formula, space group, system, functional, electron affinity [eV]
GeSc2Se2Te2(100) surface, Imm2, t_film = 5.6 Å, optB88-vdW, 4.06
Al2InScN4(11-20) surface, P3m1, t_film = 6.6 Å, r²SCAN+D3(BJ), 3.13
InN, -, "(110) film, about 11 Å thick, with Sc for the outermost In", LAK, 2.76
AlGa4As5(100) surface, I-4, t_film = 9.0 Å, DFT (PBEsol), 4.08